Calculated properties

HSE06 on r2SCAN geometries run on a-SiO2 (1 OH : 6 Si) with a single Na interstitial, charge state +1, EF at midgap, averaged over the lowest-energy site of each cell (remark: not checked against measurements; the glass is a bond-switching model) finished: dissolution energy with respect to a free Na atom = -3.36 eV
r²SCAN run on an extra Ru atom in amorphous La2O3, charge 0, mean over cells' lowest sites (remark: not checked against measurements; a learned potential made the glass; the glass settled further in some cells) finished: E_sol vs. bulk Ru = 2.16 eV, dissolution energy with respect to a free Ru atom = -4.11 eV
PBEsol on r2SCAN geometries run on an extra Cu atom in amorphous Y2O3, charge -1, Fermi level at mid-gap, mean over cells' lowest sites (remark: not checked against measurements; a learned potential made the glass; charge or spin leaves the guest in some cells; the glass settled further in some cells) finished: E_sol vs. bulk Cu = 2.39 eV, dissolution energy with respect to a free Cu atom = -1.68 eV
rev-vdW-DF2 on r2SCAN+rVV10 geometries run on low-density amorphous SiO2 network, one Ar atom, site of lowest insertion energy in one supercell, nearest atom of the unperturbed glass 3.45 Å from its center, tightest contact Ar–O 3.46 Å (remark: not checked against measurements; the glass is a bond-switching model) finished: energy of solution from the gas phase (negative if energetically favourable) = -0.24 eV
r2SCAN+rVV10 run on a-SiO2 with OH:Si = 1:6 (Si36O75H6 cell), one N2 molecule, site of lowest insertion energy in one supercell, nearest atom of the unperturbed glass 3.01 Å from its center, tightest contact N–O 3.02 Å (remark: not checked against measurements; the glass is a bond-switching model) finished: energy of solution from the gas phase (negative if energetically favourable) = -0.27 eV, zero-point energy correction to the solution energy = 0.03 eV
PBEsol on r2SCAN geometries run on an extra Ru atom in amorphous HfAl2O5, charge +3, Fermi level at mid-gap, mean over cells' lowest sites (remark: not checked against measurements; a learned potential made the glass; the glass settled further in some cells; this method may prefer other sites) finished: E_sol vs. bulk Ru = 3.81 eV, dissolution energy with respect to a free Ru atom = -3.96 eV
PBEsol on r2SCAN geometries run on tetragonal dititanium nitride (#136), Al incorporated on the Ti sublattice (remark: not checked against measurements) finished: defect formation energy of dissolved Al, chemical potentials fixed by bulk Al and bulk Ti = 1.89 eV
HSE06 on r2SCAN geometries run on excess Cu atom in non-crystalline CaMgSi2O6, total cell charge 0, mean over cells of the lowest-energy site (remark: not checked against measurements; a learned potential made the glass) finished: dissolution energy with respect to a free Cu atom = -0.24 eV
RPBE on rescaled r2SCAN geometries run on Cu (Fm-3m), H trapped at a vacancy, H next to 5 Cu, including the vacancy's formation, H taken from H2 gas (remark: not checked against measurements) finished: dissolution energy neglecting zero-point vibrations = 1.31 eV, zero-point-corrected dissolution energy (zero-point term from r²SCAN) = 1.32 eV
r²SCAN run on cubic zirconium nitride (#225), H at a vacancy trap on the N sublattice, H coordination: 6 Zr, incl. E_f(V_N) vs. elemental N, H source: H2 gas (remark: not checked against measurements) finished: dissolution energy neglecting zero-point vibrations = 2.92 eV, heat of solution with zero-point correction = 2.93 eV
PBEsol on rescaled RPBE geometries run on cubic nickel (#225), F–vacancy complex, FM, F coordinated by 9 Ni, including the vacancy formation energy, relative to F2 gas (remark: not checked against measurements) finished: dissolution energy neglecting zero-point vibrations = 0.67 eV, heat of solution with the ZPE correction calculated in RPBE = 0.66 eV
optB86b-vdW on r2SCAN geometries run on orthorhombic nickel monosilicide (#62), interstitial Ga (remark: not checked against measurements; it pushes an atom of Ni off its site) finished: impurity formation energy of Ga with μ_Ga = E_bulk(Ga) = 2.67 eV